NiPt7Ge4 (space group C2/m) by optPBE-vdW -> ΔHf -0.3 eV/atom
CrPdTe4 (space group P2/m) by vdW-DF-cx -> ΔHf -0.2 eV/atom
Al4GaAs5 (space group I-4) by r2SCAN meta-GGA -> ΔHf -0.6 eV/atom
NbTi2B4 (space group Immm) by PET-MAD-S 1.6 (machine-learned potential) -> ΔHf -0.9 eV/atom
TiSrN2O8 (space group C2/c) by DFT (PBEsol) -> ΔHf -1.3 eV/atom
C18H10Cl2N2O4 (space group P2_1/c) by r²SCAN+rVV10 -> ΔHf -0.2 eV/atom
NbVCN (space group C2/m) by MS-PBEl (remark: doubtful: it includes the strain energy of another functional's geometry) -> ΔHf -0.7 eV/atom
Hf4O (space group Pm-3m) by DFT-LDA (remark: doubtful: it includes the strain energy of another functional's geometry) -> ΔHf -1.2 eV/atom